When a Zn atom (bonded to 4 O; 3.76 Å from the defect) at interstitial H (charge +1; as a hydroxyl; nearest metals Zn at 2.3 Å, Ga at 2.4 Å, In at 2.5 Å, In at 2.8 Å and Zn at 3.0 Å) in amorphous InGaZnO4 generated with a cooling rate of 3 K/ps is calculated with r2SCAN (remark: not checked against measurements; a learned potential made the glass; includes a lasting rearrangement of the glass; without the cell's charged background, about 0.2 eV higher per unit of positive charge; with the core hole its sign may differ), the Zn 1s XPS binding energy shift (initial-state approximation) referenced to the mean of all Zn sites in the defect-free film is 0.31 eV and the Zn 1s BE shift (initial state only, same atom, defective minus pristine) is 0.06 eV.